Within r2SCAN, Ga4Au2Y3 (space group C2/m) is found to have a plasma energy of 3.13 eV, a Fermi-surface rms average of vF of 4.96 ×10⁵ m/s, a bulk resistivity × electron mean free path of 26.7 ×10⁻¹⁶ Ω m², a lowest plasma frequency ωp of 2.61 eV, a Drude plasma energy (maximum over directions) of 3.89 eV and an electrical resistivity times electron mean free path (ρ·λ) for transport along the best axis of 17.1 ×10⁻¹⁶ Ω m². Within r2SCAN, Ir6RhCo (space group P4/mmm) is found to have a plasma energy of 5.48 eV, a Fermi-surface rms average of vF of 4.48 ×10⁵ m/s, a bulk resistivity × electron mean free path of 8.36 ×10⁻¹⁶ Ω m², a lowest plasma frequency ωp of 5.32 eV, a Drude plasma energy (maximum over directions) of 5.55 eV and an electrical resistivity times electron mean free path (ρ·λ) for transport along the best axis of 8.15 ×10⁻¹⁶ Ω m². Within r2SCAN, Ag3Zn3In (space group P63/m) is found to have a plasma energy of 7.10 eV, a Fermi-surface rms average of vF of 11.2 ×10⁵ m/s, a bulk resistivity × electron mean free path of 11.5 ×10⁻¹⁶ Ω m², a lowest plasma frequency ωp of 6.91 eV, a Drude plasma energy (maximum over directions) of 7.47 eV and an electrical resistivity times electron mean free path (ρ·λ) for transport along the best axis of 10.6 ×10⁻¹⁶ Ω m². Within r2SCAN, Sn2InCu (space group R3m) is found to have a plasma energy of 6.76 eV, a Fermi-surface rms average of vF of 11.3 ×10⁵ m/s, a bulk resistivity × electron mean free path of 12.6 ×10⁻¹⁶ Ω m², a lowest plasma frequency ωp of 6.15 eV, a Drude plasma energy (maximum over directions) of 7.04 eV and an electrical resistivity times electron mean free path (ρ·λ) for transport along the best axis of 11.7 ×10⁻¹⁶ Ω m². Within r2SCAN, Mg14LaCa (space group P-6m2) is found to have a plasma energy of 3.10 eV, a Fermi-surface rms average of vF of 4.91 ×10⁵ m/s, a bulk resistivity × electron mean free path of 27.7 ×10⁻¹⁶ Ω m², a lowest plasma frequency ωp of 2.27 eV, a Drude plasma energy (maximum over directions) of 3.45 eV and an electrical resistivity times electron mean free path (ρ·λ) for transport along the best axis of 23.7 ×10⁻¹⁶ Ω m². Al2HfSc4 (space group R-3m) was studied in r2SCAN, where its plasma energy equals 1.96 eV, its Fermi-surface rms average of vF equals 1.85 ×10⁵ m/s, its bulk resistivity × electron mean free path equals 25.9 ×10⁻¹⁶ Ω m², its lowest plasma frequency ωp equals 1.60 eV, its Drude plasma energy (maximum over directions) equals 2.12 eV and its electrical resistivity times electron mean free path (ρ·λ) for transport along the best axis equals 21.6 ×10⁻¹⁶ Ω m². Within r2SCAN, Zn15Nb (space group P-6m2) is found to have a plasma energy of 4.64 eV, a Fermi-surface rms average of vF of 5.36 ×10⁵ m/s, a bulk resistivity × electron mean free path of 14.2 ×10⁻¹⁶ Ω m², a lowest plasma frequency ωp of 3.61 eV, a Drude plasma energy (maximum over directions) of 5.08 eV and an electrical resistivity times electron mean free path (ρ·λ) for transport along the best axis of 12.3 ×10⁻¹⁶ Ω m². Within r2SCAN, FeCo3S8 (space group R-3) is found to have a plasma energy of 1.97 eV, a Fermi-surface rms average of vF of 2.61 ×10⁵ m/s, a bulk resistivity × electron mean free path of 36.1 ×10⁻¹⁶ Ω m², a lowest plasma frequency ωp of 1.95 eV, a Drude plasma energy (maximum over directions) of 2.01 eV and an electrical resistivity times electron mean free path (ρ·λ) for transport along the best axis of 33.9 ×10⁻¹⁶ Ω m².